Calculated properties

formula; space group; system; method; remark; result
4H-carborundum; P6_3mc; titanium–carbon defect pair (TiSi–CSi), 4H polytype, charge -1, C1 symmetry, local vibrational mode: the 2nd highest of 5, mostly of atoms other than the defect's C, in a phonon gap; r²SCAN; -; "squared amplitude of the mode's normalized mass-weighted eigenvector on one C atom 1.66 Å from the defect's C 0.44; squared amplitude of the mode's normalized mass-weighted eigenvector on one C atom 1.70 Å from the defect's C 0.09; squared amplitude of the mode's normalized mass-weighted eigenvector on one C atom 1.69 Å from the defect's C 0.06; fractional contribution of the defect's carbon atom to the kinetic energy of the mode 0.05"
wurtzite GaN; P63mc; B on Ga's site next to interstitial F, charge -1, C3v symmetry, local vibrational mode: the 2nd highest of 7; r²SCAN; -; "mode kinetic energy fraction on the top contributor of 3 nearby N atoms 0.03; fractional contribution of a nearby nitrogen atom to the kinetic energy of the mode (2nd highest of 3 such contributions) 0.03; modal KE fraction (nearby N, 3rd highest value of 3) 0.02"
cubic yttrium(III) oxide; -; silicon–silicon defect pair (SiY–SiY), charge +2, C1 symmetry, local vibrational mode: the 8th highest of 8; r²SCAN; -; "proportion of the vibrational mode's kinetic energy carried by an O neighbour 1.69 Å away from the Si of the defect (greatest share of 4 such neighbours) 0.33; proportion of the vibrational mode's kinetic energy carried by an O neighbour 1.69 Å away from the Si of the defect (2nd greatest share of 4 such neighbours) 0.30; fractional contribution of one of the defect's two silicon atoms to the kinetic energy of the mode 0.15; fractional contribution to the mode's kinetic energy from the 3rd largest contributor of 4 oxygen atoms 1.69 Å from the defect's silicon 0.07; fraction of the mode's kinetic energy on one O atom 1.66 Å from the defect Si atom 0.05; fraction of the mode's kinetic energy on one O atom 1.69 Å from the defect Si (4th largest among 4 such O atoms) 0.03"
A-type lanthanum(III) oxide; -; oxygen–germanium defect pair (O_i–Ge_La), charge -1, C1 but nearly Cs symmetry, local vibrational mode: the highest of 5, mainly a stretch of Ge-O; r²SCAN; "the structure may be metastable in r2SCAN; the structure changed as it relaxed"; "fractional contribution of the defect's oxygen atom to the kinetic energy of the mode 0.82; squared amplitude of the normalized mass-weighted eigenvector on a Ge atom 1.74 Å from the defect O 0.09; mode kinetic energy fraction on O at 2.48 Å from the defect's O 0.03; mode kinetic energy fraction on O at 2.81 Å from the defect's O 0.02; angle between the c axis and the displacement of the defect O atom 2 °"
zinc-blende InP; F-43m; Si on In's site, charge +1, Td symmetry, local vibrational mode: the 2nd highest of 2 found about its light atoms, 3-fold degenerate, in a phonon gap; r²SCAN; further local modes may be missing; "fractional contribution of the defect's silicon atom to the kinetic energy of the mode 0.27; fraction of the mode's kinetic energy on a P atom 2.31 Å from the defect's Si atom (largest fraction among 4 such atoms) 0.11; squared amplitude of the normalized mass-weighted eigenvector on a P atom 2.31 Å from the defect Si, 2nd largest of 4 such values 0.11; 3rd largest fractional contribution to the mode kinetic energy among the 4 P neighbors 2.31 Å away from the Si of the defect 0.11; fraction of the mode's kinetic energy on a P atom 2.31 Å from the defect's Si atom (4th largest fraction among 4 such atoms) 0.10; fraction of the mode's kinetic energy on a nearby In atom 0.02"
cubic indium sesquioxide; -; silicon–silicon defect pair (SiIn–SiIn), charge +2, C1 symmetry, local vibrational mode: the highest of 8 found about its light atoms, mainly a stretch of O-Si; r²SCAN; further local modes may be missing; "fraction of the mode's kinetic energy on one O atom 1.66 Å from the defect Si atom 0.61; modal KE fraction on the defect Si with the smaller d_min(Si–O) 0.22; E_kin(atom)/E_kin(mode) for the defect Si farther from its nearest O 0.04; fraction of the mode's kinetic energy on one O atom 1.67 Å from the defect Si atom 0.04; fraction of the mode's kinetic energy on one O atom 1.69 Å from the defect Si atom 0.04; tilt of the local-mode motion from a ⟨111⟩ direction on the defect Si lying closer to its nearest O neighbour 23 °"
ZrSiO4; I41/amd; F on O's site next to interstitial H, charge 0, C1 symmetry, local vibrational mode: the 2nd highest of 4, a bend or wag of H across its bond to Si; r²SCAN; -; "fractional contribution of the defect's hydrogen atom to the kinetic energy of the mode 0.96; fractional contribution of the defect's fluorine atom to the kinetic energy of the mode 0.02; fraction of the mode's kinetic energy on a nearby O atom 0.02; angle between the c axis and the displacement of the defect H atom 51 °"
HfO2; Pca21; N on O's site next to interstitial H, charge +2, at a 3-fold site of O, C1 symmetry, local vibrational mode: the 4th highest of 4, mainly a stretch of O-N; r²SCAN; may lie within the host's longitudinal optical band; "fractional contribution of the defect's nitrogen atom to the kinetic energy of the mode 0.43; fraction of the mode's kinetic energy on one O atom 1.50 Å from the defect N atom 0.39; fractional contribution of the defect's hydrogen atom to the kinetic energy of the mode 0.15"
zinc-blende AlAs; F-43m; O on As's site next to O on As's site, charge +2, C2v symmetry, local vibrational mode: the highest of 10 found about its light atoms, shared by the defect's O and O; r²SCAN; further local modes may be missing; "fraction of the mode's kinetic energy on one Al atom 1.94 Å from the defect O (4th largest among 4 such Al atoms) 0.02; angular deviation from ⟨111⟩ of the motion of one atom of the defect's oxygen pair 10 °"
monoclinic zirconium oxide; -; nitrogen–calcium defect pair (NO–CaZr), charge +3, at a 3-fold site of O, C1 symmetry, local vibrational mode: the 3rd highest of 3; r²SCAN; the structure may be metastable in r2SCAN; "fraction of the mode's kinetic energy on one O atom 1.24 Å from the defect N atom 0.43; fraction of the mode's kinetic energy on one O atom 1.28 Å from the defect N atom 0.42; fractional contribution of the defect's nitrogen atom to the kinetic energy of the mode 0.14"
2H-tungsten(IV) selenide; -; niobium–nitrogen defect pair (NbW–NSe), 2H polytype, at the measured lattice, charge -1, Cs symmetry, local vibrational mode: the highest of 3; r²SCAN; -; "fractional contribution of the defect's nitrogen atom to the kinetic energy of the mode 0.95; squared amplitude of the normalized mass-weighted eigenvector on a W atom 1.99 Å from the defect N 0.02; angle between the c axis and the displacement of the defect N atom 31 °"
B4 zinc(II) oxide; -; sulfur–silver defect pair (SO–AgZn), charge 0, nearly C3v symmetry, local vibrational mode: the 3rd highest of 3, in a phonon gap; r²SCAN; -; "fractional contribution of the defect's sulfur atom to the kinetic energy of the mode 0.73; fraction of the mode's kinetic energy on a Zn atom 2.26 Å from the defect's S atom (largest fraction among 3 such atoms) 0.13; squared amplitude of the normalized mass-weighted eigenvector on a Zn atom 2.26 Å from the defect S, 2nd largest of 3 such values 0.05; 3rd largest fractional contribution to the mode kinetic energy among the 3 Zn neighbors 2.26 Å away from the S of the defect 0.04; angle between the c axis and the displacement of the defect S atom 83 °"
zinc-blende ZnSe; F-43m; Cl on Se's site next to interstitial H, charge 0, C2v symmetry, local vibrational mode: the 3rd highest of 4, a bend or wag of H across its bonds to Zn and Zn; r²SCAN; -; "fractional contribution of the defect's hydrogen atom to the kinetic energy of the mode 0.98; vibration angle of the defect's H atom from a ⟨110⟩ direction 0 °"
wurtzite aluminium nitride; P6_3mc; silicon–lithium defect pair (SiAl–LiAl), charge 0, C1 symmetry, local vibrational mode: the 2nd highest of 2, mainly a stretch of N-Li, in a phonon gap; r²SCAN; -; "fraction of the mode's kinetic energy on one N atom 1.95 Å from the defect Li atom 0.28; fractional contribution of the defect's lithium atom to the kinetic energy of the mode 0.27; fraction of the mode's kinetic energy on a nearby Al atom 0.08; fraction of the mode's kinetic energy on one N atom 1.97 Å from the defect Li atom 0.06; angle between the c axis and the displacement of the defect Li atom 88 °"
diamond-cubic germanium; -; sulfur–sulfur defect pair (SGe–SGe), at the measured lattice, charge +2, D3d symmetry, local vibrational mode: the highest of 2, shared by the defect's S and S, 2-fold degenerate; r²SCAN; -; "fractional contribution of one of the defect's two sulfur atoms to the kinetic energy of the mode 0.32; fraction of the mode's kinetic energy on the other of the two defect S atoms 0.27; fraction of the mode's kinetic energy on a Ge atom 2.38 Å from the defect's S atom (largest fraction among 6 such atoms) 0.04; squared amplitude of the normalized mass-weighted eigenvector on a Ge atom 2.38 Å from the defect S, 2nd largest of 6 such values 0.04; 3rd largest fractional contribution to the mode kinetic energy among the 6 Ge neighbors 2.38 Å away from the S of the defect 0.04; fraction of the mode's kinetic energy on a Ge atom 2.38 Å from the defect's S atom (4th largest fraction among 6 such atoms) 0.04"
α-calcium difluoride; -; fluorine–sodium defect pair (F_i–Na_Ca), charge 0, Cs symmetry, local vibrational mode: the 3rd highest of 3, an asymmetric Na-F-Ca stretch; r²SCAN; "the structure may be metastable in r2SCAN; the structure changed as it relaxed; less sure, as it changed much in a smaller cell; may lie within the host's longitudinal optical band"; "mode kinetic energy fraction on F at 1.76 Å from the defect's F 0.15; mode kinetic energy fraction on F at 1.69 Å from the defect's F 0.13; fractional contribution of the defect's fluorine atom to the kinetic energy of the mode 0.09; squared amplitude of the normalized mass-weighted eigenvector on a Ca atom 2.29 Å from the defect F 0.03"
carbon; Fd-3m; magnesium–boron defect pair (MgC–BC), charge 0, Cs but nearly C3v symmetry, local vibrational mode: the 2nd highest of 2; r²SCAN; -; "fractional contribution of the defect's boron atom to the kinetic energy of the mode 0.29; higher of the kinetic energy distribution (KED) fractions for the 2 carbon atoms 1.52 Å from the defect's boron 0.23; squared amplitude of the normalised mass-weighted eigenvector on a C atom 1.52 Å from the defect B, smaller of 2 such values 0.22; vibration angle of the defect's B atom from a ⟨110⟩ direction 0 °"
alpha-quartz germanium oxide; -; phosphorus–aluminum defect pair (PGe–AlGe), charge 0, C1 symmetry, local vibrational mode: the 5th highest of 12, in a phonon gap; r²SCAN; -; "fractional contribution of the defect's phosphorus atom to the kinetic energy of the mode 0.26; mode kinetic energy fraction on O at 1.55 Å from the defect P atom (higher value of 2 such neighbors) 0.18; fraction of the mode's kinetic energy on one O atom 1.50 Å from the defect P atom 0.17; fraction of the mode's kinetic energy on one O atom 1.56 Å from the defect P atom 0.13; fractional contribution of the defect's aluminum atom to the kinetic energy of the mode 0.08; fractional contribution to the mode's kinetic energy from the smaller contributor of 2 oxygen atoms 1.55 Å from the defect's phosphorus 0.08"
cubic Sc2O3; Ia-3; vacancy of O next to interstitial H, charge -1, C1 symmetry, local vibrational mode: the 3rd highest of 3; r²SCAN; -; "fractional contribution of the defect's hydrogen atom to the kinetic energy of the mode 0.71; fraction of the mode's kinetic energy on one O atom 2.34 Å from the defect H atom 0.04; vibration angle of the defect's H atom from a ⟨111⟩ direction 13 °"
beta-gallia; -; nitrogen–nitrogen defect pair (NO–NO), charge +2, at a 3-fold site of O, Ci symmetry, local vibrational mode: the only one, mainly a stretch of N-N; r²SCAN; -; "fractional contribution of one of the defect's two nitrogen atoms to the kinetic energy of the mode 0.50; fraction of the mode's kinetic energy on the other of the two defect N atoms 0.50"
B1 magnesia; -; titanium–boron defect pair (TiMg–BMg), charge +1, C1 symmetry, local vibrational mode: the 3rd highest of 4, mostly of atoms other than the defect's B; r²SCAN; -; "mode kinetic energy fraction on O at 1.41 Å from the defect B atom (higher value of 2 such neighbors) 0.32; fractional contribution to the mode's kinetic energy from the smaller contributor of 2 oxygen atoms 1.41 Å from the defect's boron 0.32; fraction of the mode's kinetic energy on one O atom 1.39 Å from the defect B atom 0.31; fractional contribution of the defect's boron atom to the kinetic energy of the mode 0.04"
CuAu-I ordered InGaAs2; P-4m2; C on As's site next to C on As's site, In and Ga in alternate (001) planes (the real alloy is mostly random), charge +2, C1 symmetry, local vibrational mode: the highest of 4 found about its light atoms, mainly a stretch of C-C; r²SCAN; -; "fraction of the mode's kinetic energy on the other of the two defect C atoms 0.52; fractional contribution of one of the defect's two carbon atoms to the kinetic energy of the mode 0.48; inclination to the c axis of the motion of the other atom of the defect's carbon pair 78 °"